* α-gallium nitride, vacancy–vacancy defect pair (V<sub>N</sub>–V<sub>Ga</sub>), q = 0: r²SCAN (remark: such values missed their lab check, which had only other elements) Ga 2p binding energy shift relative to defect-free bulk in the initial-state approximation (single atom 4.0 Å from the defect centre) -0.63 eV
* zinc-blende GaAs (F-43m), interstitial N, charge +1: r²SCAN (remark: such values missed their lab check, which had only other elements; one k-point can split like atoms by about 0.3 eV) Ga 2p binding energy shift relative to defect-free bulk in the initial-state approximation (single atom 1.9 Å from the defect centre) 0.03 eV, Ga 2p binding-energy shift from the defect-free crystal in the initial-state approximation (average of 2 atoms 3.3 Å from the defect center) 0.07 eV, Ga 2p binding-energy shift from the defect-free crystal in the initial-state approximation (average of 2 atoms 3.6 Å from the defect center) 0.10 eV, Ga 2p binding energy shift relative to defect-free bulk in the initial-state approximation (single atom 3.8 Å from the defect centre) 0.32 eV, Ga 2p binding-energy shift from the defect-free crystal in the initial-state approximation (average of 2 atoms 4.0 Å from the defect center) 0.62 eV, Ga 2p binding energy shift relative to defect-free bulk in the initial-state approximation (single atom 4.5 Å from the defect centre) 0.32 eV
* IGZO (InGaZnO<sub>4</sub>) (P2/m), H–vacancy defect pair (H<sub>i</sub>–V<sub>O</sub>), +1 charge state, Ga and Zn arranged in ordered rows, O site with distances O–Ga 1.88–2.15 Å (×2) and O–Zn 1.97 Å (×2): r²SCAN (remark: such values missed their lab check, which had only other elements) Ga 2p binding energy shift relative to defect-free bulk in the initial-state approximation (single atom 1.8 Å from the defect centre) 0.80 eV, Zn 2p binding-energy shift from the defect-free crystal in the initial-state approximation (average of 2 atoms 2.0 Å from the defect center) 1.12 eV, Ga 2p binding energy shift relative to defect-free bulk in the initial-state approximation (single atom 2.5 Å from the defect centre) 0.66 eV, In 3d binding energy shift relative to defect-free bulk in the initial-state approximation (single atom 3.3 Å from the defect centre) 0.25 eV
* β-gallium(III) oxide (C2/m), N–C defect pair (N<sub>O</sub>–C<sub>O</sub>), +1 charge state, on the oxygen site with 3 gallium neighbors between 1.84 and 1.94 Å: r²SCAN (remark: such values missed their lab check, which had only other elements) initial-state Ga 2p core-level binding-energy shift relative to the perfect crystal (single atom 2.3 Å from the defect center, lower value of the 2 inequivalent sites at that distance) 0.21 eV, initial-state chemical shift of the gallium 2p binding energy, referenced to the perfect lattice, for the atom with the higher value of 2 distinct kinds lying 2.3 Å from the centre of the defect 0.38 eV, initial-state Ga 2p core-level binding-energy shift relative to the perfect crystal (single atom 2.4 Å from the defect center, lower value of the 2 inequivalent sites at that distance) 0.23 eV, initial-state chemical shift of the gallium 2p binding energy, referenced to the perfect lattice, for the atom with the higher value of 2 distinct kinds lying 2.4 Å from the centre of the defect 0.46 eV, Ga 2p binding-energy shift from the defect-free crystal in the initial-state approximation (average of 2 atoms 3.1 Å from the defect center) 0.28 eV, Ga 2p binding-energy shift from the defect-free crystal in the initial-state approximation (average of 2 atoms 3.5 Å from the defect center) 0.85 eV